Computed values

NH₂/NH-terminated β-Si₃N₄(101̄0) (4.5 NH₂ nm⁻², 4.5 NH nm⁻²), band of the antisymmetric N-H stretch of hydrogen-bonded NH2 bonded to Si (one mode per cell) at the reacting site after the step N-H* + SiMe3(NMe2) → N-SiMe3* + HNMe2, 1.3 nm² surface cell by HSE06-D3(BJ) (remark: not checked against measurements; the product may have lower forms) -> infrared intensity per cell for polarization perpendicular to the surface 8.5 km/mol
hydroxylated α-cristobalite SiO₂(101) (single silanols, 4.9 OH/nm²), band of the O-H stretch of weakly hydrogen-bonded OH bonded to Si (the 2nd highest in wavenumber of 3 such; one mode per cell) at the reacting site after the step Hf-O-H* + TiCl4 → Hf-O-TiCl3* + HCl (earlier: HfCl4 binds at O-H and loses Cl as HCl, then H2O replaces the grafted group's Cl with OH, releasing HCl (three times)), 1.6 nm² surface cell by r2SCAN+rVV10 (remark: not checked against measurements; the product may have lower forms) -> infrared intensity per cell for polarization perpendicular to the surface 110 km/mol
hydroxylated monoclinic HfO₂(1̄11) with terminal and bridging OH densities of 2.3 and 2.3 nm⁻² respectively, band of the bend of OH bonded to two Hf (mixed with the motion of the slab's own bonds; the 5th highest in wavenumber of 5 such; one mode per cell) at the reacting site before the step O-H* + RuCp2 → O-Ru(C5H5)* + CpH, 1.3 nm² surface cell by rev-vdW-DF2 (remark: not checked against measurements) -> infrared intensity per cell for polarization perpendicular to the surface 21 km/mol
otherwise H-terminated Si(001)-2×1, band of the Si-Cl stretch of Cl bonded to Si (2 modes per cell) at the reacting site after the step SiH2Cl2(g) → SiH2Cl* + Cl* (at the two atoms of one dimer (bare Si and bare Si)), 2.4 nm² surface cell by rev-vdW-DF2 (remark: not checked against measurements; the product may have lower forms) -> infrared intensity per cell for polarization perpendicular to the surface 32 km/mol
hydroxylated α-Al₂O₃(0001) slab bearing 15.3 bridging OH per square nanometer of surface, band of the bend of OH bonded to two Al (the 2nd highest in wavenumber of 4 such; one mode per cell) at the reacting site after the step O-SiMe3* + AlMe3 → O-AlMe2* + SiMe4 (earlier: SiMe3(NMe2) binds at O-H and loses NMe2 as HNMe2), 1.4 nm² surface cell by PBEsol (remark: not checked against measurements; the product may have lower forms; rough, from few k-points) -> I_IR per cell (in-plane, x + y) 170 km/mol
uncovered (110) face of molybdenum, band of the symmetric N-H stretch of NH2 bonded to two Mo (one mode per cell) at the reacting site before the step NH2* → NH* + H* (earlier: NH2 is adsorbed alone), 1.1 nm² surface cell by rev-vdW-DF2 (remark: not checked against measurements) -> infrared intensity per cell for polarization perpendicular to the surface 1.0 km/mol
uncovered (111) face of aluminum, band of the bend of CH bonded to two C and Ru (the 5th highest in wavenumber of 6 such; 2 modes per cell) at the reacting site after the step RuCp2 → Ru(C5H5)* + C5H5*, 1.1 nm² surface cell by PBEsol (remark: not checked against measurements; the product may have lower forms) -> infrared intensity per cell for polarization perpendicular to the surface 0.1 km/mol
amorphous InGaZnO4 with 6.9 OH per nm², band of the antisymmetric Zn-O stretch of O bonded to Hf and two Zn (one mode per cell) at the reacting site before the step O-HfCl3* + H2O → O-HfCl2(OH)* + HCl (earlier: HfCl4 binds at O-H and loses Cl as HCl), 1.2 nm² cell by r2SCAN+rVV10 (remark: not checked against measurements; one small patch, and a learned potential made the glass; other bonds also changed, which the equation doesn't show) -> infrared intensity per cell for polarization perpendicular to the surface 1.5 km/mol
uncovered (110) face of tungsten, band of the symmetric W-C stretch of C bonded to O and three W (one mode per cell) at the reacting site after the step Mo(CO)6 → Mo(CO)5* + CO*, 1.1 nm² surface cell by r2SCAN+rVV10 (remark: not checked against measurements; the product may have lower forms) -> infrared intensity per cell for polarization perpendicular to the surface 0.2 km/mol
uncovered (111) face of copper, band of the C-C stretch of CH bonded to two C and Ru (the lower in wavenumber of 2 such; one mode per cell) at the reacting site after the step RuCp2 → Ru(C5H5)* + C5H5*, 0.9 nm² surface cell by r2SCAN+rVV10 (remark: not checked against measurements; the product may have lower forms) -> infrared intensity per cell for polarization perpendicular to the surface 9.3 km/mol